DFT results

Calculations on Ga4Al2PSb5 in P3m1 with HSE06 hybrid DFT yield a calculated minimum direct band gap of 0.455 eV.

With HSE06+D3, we obtain for C8H10N14O4 in P-1, triclinic ((001) plane strained biaxially by -1%) a calculated minimum direct band gap of 3.384 eV.